r2SCAN-D4/SMD//B3LYP-D4 gives NH₄⁺-assisted cleavage by F⁻ of the Si–Ge bond in a SiH(OH)₂-GeH₃ cluster representing SiGe in water (associative mechanism, 3 additional explicit waters, preformed etchant complex at 1 mol/L) (remark: this method missed its lab check; ωB97M-V's barriers for Ge and SiGe are far above those from measured etch rates) a Gibbs energy barrier at 25 °C (largest rise from the reactants or any minimum reached first) of 32.1 kJ/mol and a log10 of the Eyring rate per bond in s⁻¹ (25 °C, 1 mol/L of preassociated etchant) of 7.2.

LC-ωPBE-D3(BJ)/SMD//B3LYP-D4 gives the reaction SiH₂(SiH₃)-SiH₃ + H2O (Si-Si cleavage, aqueous, Si cluster model) (without additional explicit water molecules, etchant 1 mol L⁻¹, direct path (no adduct)) (remark: this method missed its lab check) a Gibbs energy barrier at 25 °C (largest rise from the reactants or any minimum reached first) of 193.2 kJ/mol and a log10 of the Eyring rate per bond in s⁻¹ (25 °C, in pure water) of -21.0.

r2SCAN-D4/SMD//B3LYP-D4 gives the aqueous oxidation of the Si-H bond of Si-H at a corner of a ten-atom cage cut from silicon and capped with H, as on a (111) face (a cluster model of silicon) by ClO⁻ (3 further explicit waters, etchant at 1 mol/L, an alternative to the lowest path found, one-step oxidation) (remark: this method missed its lab check; only the oxidant's O transfer was searched, and its Cl transfer may be much faster) a Gibbs energy barrier at 25 °C (largest rise from the reactants or any minimum reached first) of 49.4 kJ/mol.

r2SCAN-D4/SMD//B3LYP-D4 predicts that Si–Si bond breaking by F⁻ attack on SiH(SiH₃)₂-SiH₃ in water (cluster model for Si) (no explicit water beyond the model, etchant concentration 1 mol·L⁻¹, associative mechanism) (remark: this method missed its lab check; rough, as its top isn't a saddle; with so few waters the barrier may be far off) has a Gibbs energy barrier at 25 °C (largest rise from the reactants or any minimum reached first) of 71.4 kJ/mol and a log10 of the Eyring rate per bond in s⁻¹ (25 °C, 1 mol/L of etchant) of 0.3.

LC-ωPBE-D3(BJ)/SMD//B3LYP-D4 predicts that the reaction of NbO(OH)₂-NHNbO(OH)₂ (a model cluster for the oxidized niobium nitride surface) with H₂O₂ in water that breaks the Nb–N bond without O–O cleavage (explicit solvation by 3 further H2O, 1 mol dm⁻³ etchant, mechanism in which the metal first coordinates the new ligand) (remark: this method missed its lab check; the metal has fewer neighbors than in many solids, so may react far more easily than its film; the metal may hold too few waters; ωB97M-V's barriers on metals are below measured ones; forms with a further bridge, which can be much lower, were left out) has a Gibbs energy barrier at 25 °C (largest rise from the reactants or any minimum reached first) of 9.9 kJ/mol and a log10 of the Eyring rate per bond in s⁻¹ (25 °C, 1 mol/L of etchant) of 11.1.

r2SCAN-D4/SMD//B3LYP-D4 gives Sc–O bond cleavage in Sc(OH)F(H₂O)-OSc(OH)₂(H₂O) (a cluster model of Sc₂O₃) by H₂O₂ in aqueous solution with the reagent's O–O bond left intact (explicit solvation by 3 further H2O, 1 mol dm⁻³ etchant, mechanism in which the metal first coordinates the new ligand) (remark: this method missed its lab check; the metal has fewer neighbors than in many solids, so may react far more easily than its film; the metal may hold too few waters; ωB97M-V's barriers on metals are below measured ones; forms with a further bridge, which can be much lower, were left out) a Gibbs energy barrier at 25 °C (largest rise from the reactants or any minimum reached first, even off the path) of 39.4 kJ/mol and a log10 of the Eyring rate per bond in s⁻¹ (25 °C, 1 mol/L of etchant) of 5.9.

ωB97M-V/C-PCM//B3LYP-D4 gives the breaking of the Y-O bond in a cluster model of Y₂O₃, Y(OH)F(H₂O)-OY(OH)₂(H₂O), on reaction with HF₂⁻ in the aqueous phase (explicit solvation by 3 further H2O, 1 mol dm⁻³ etchant, mechanism in which the metal first coordinates the new ligand) (remark: this method missed its lab check; the metal has fewer neighbors than in many solids, so may react far more easily than its film; the metal may hold too few waters; ωB97M-V's barriers on metals are below measured ones; forms with a further bridge, which can be much lower, were left out) a Gibbs energy barrier at 25 °C (largest rise from the reactants or any minimum reached first) of 46.6 kJ/mol and a log10 of the Eyring rate per bond in s⁻¹ (25 °C, 1 mol/L of etchant) of 4.6.

r2SCAN-D4/SMD//B3LYP-D4 gives the aqueous cleavage of the Hf-O bond of Hf(OH)F2-OHf(OH)3 (a cluster model of HfO2) by HF with H3O⁺ (3 further explicit waters, etchant at 1 mol/L, its parts already together, an alternative to the lowest path found, a path on which the metal first binds the new group) (remark: this method missed its lab check; a structure keeps a stray imaginary mode; the metal has fewer neighbors than in many solids, so may react far more easily than its film; the metal may hold too few waters; ωB97M-V's barriers on metals are below measured ones; forms with a further bridge, which can be much lower, were left out) a Gibbs energy barrier at 25 °C (largest rise from the reactants or any minimum reached first) of 58.6 kJ/mol.

ωB97M-V/C-PCM//B3LYP-D4 gives NH₄⁺-assisted cleavage by F⁻ of the Si–O bond in a Si(OSiH₃)₃-OSiH₃ cluster representing SiO₂ in water (associative mechanism, 3 additional explicit waters, preformed etchant complex at 1 mol/L) (remark: this method missed its lab check) a Gibbs energy barrier at 25 °C (largest rise from the reactants or any minimum reached first) of 83.5 kJ/mol and a log10 of the Eyring rate per bond in s⁻¹ (25 °C, 1 mol/L of preassociated etchant) of -1.8.

r2SCAN-D4/SMD//B3LYP-D4 predicts that neutral Si–O bond hydrolysis in SiF₃–OSi(OH)₃ (SiO₂ cluster model) in water (2 additional explicit water molecules, pure water, associative mechanism) (remark: this method missed its lab check) has a Gibbs energy barrier at 25 °C (largest rise from the reactants or any minimum reached first) of 28.9 kJ/mol and a log10 of the Eyring rate per bond in s⁻¹ (25 °C, in pure water) of 7.7.

ωB97M-V/SMD//B3LYP-D4 predicts that the aqueous cleavage of the In-O bond of InF2(H2O)-OIn(OH)2(H2O) (a cluster model of In2O3) by water (3 further explicit waters, in pure water, hydrolysis) (remark: this method missed its lab check; the metal has fewer neighbors than in many solids, so may react far more easily than its film; the metal may hold too few waters; ωB97M-V's barriers on metals are below measured ones; forms with a further bridge, which can be much lower, were left out) has a Gibbs energy barrier at 25 °C (largest rise from the reactants or any minimum reached first) of 45.2 kJ/mol and a log10 of the Eyring rate per bond in s⁻¹ (25 °C, in pure water) of 4.9.

ωB97M-V/SMD//B3LYP-D4 gives the aqueous cleavage of the Si-H bond of SiH2(CH3)-H (a cluster model of hydrogen-rich SiC or SiCO) by OH⁻ (3 further explicit waters, etchant at 1 mol/L, an alternative to the lowest path found, associative path) (remark: this method missed its lab check) a Gibbs energy barrier at 25 °C (largest rise from the reactants or any minimum reached first) of 80.5 kJ/mol.